DFT results

HfO4Sn in P2/c, #13 was studied in r²SCAN, where its Young's modulus equals 231 GPa.

Ca6La6ScGa6Al6Hf6SbO48 in R-3 was studied in r²SCAN, where its Young's modulus equals 185 GPa.

Within r2SCAN+rVV10, Au21Pt4Sb4Sc25Sn21 in R3m, #160 is found to have a Young's modulus of 137 GPa.

AgCsCuTaTe4 in Ama2, #40 was studied in r²SCAN, where its Young's modulus equals 15 GPa.

Within r²SCAN, Ca3O8Sc4 in R-3m, #166 is found to have a Young's modulus of 231 GPa.

La2Ni2O12PbRu2Sr in P1, #1 was studied in r²SCAN, where its Young's modulus equals 172 GPa.

Al2BiMo2O12Sm in Pc, #7 was studied in r2SCAN+U, where its Young's modulus equals 235 GPa.

AgAlBe2MgTe5 in P1, #1 was studied in r2SCAN+rVV10, where its Young's modulus equals 59 GPa.

O6SnTi2 in P321, #150 was studied in r²SCAN, where its Young's modulus equals 273 GPa.

Within r2SCAN+rVV10, NaSbSeS in Cc is found to have a Young's modulus of 30 GPa.

Ca2Cu6Mg2Zn9 in R-3m, #166 was studied in r²SCAN, where its Young's modulus equals 109 GPa.

Within r²SCAN, F9Li5Mg2O2Sr2 in P4mm, #99 is found to have a Young's modulus of 130 GPa.

Cs2Mo3Se3Te3W3 in P-6, #174 was studied in r2SCAN+rVV10, where its Young's modulus equals 43 GPa.

LiAlW4Si7N16 in R-3m was studied in r²SCAN, where its Young's modulus equals 203 GPa.

Within r²SCAN, Os4Ru4Sn3Ta4Ti3W12 in Cmmm, #65 is found to have a Young's modulus of 354 GPa.

AgLuMg4S6 in Fddd, #70 was studied in r²SCAN, where its Young's modulus equals 115 GPa.

Within r2SCAN+rVV10, Li2MgSe2 in R3m is found to have a Young's modulus of 42 GPa.

Within r2SCAN+U, CrNiO3 in P-1, #2 is found to have a Young's modulus of 257 GPa.

Ca2P6Pt4Sr3Zn2 in P-3m1, #164 was studied in r²SCAN, where its Young's modulus equals 111 GPa.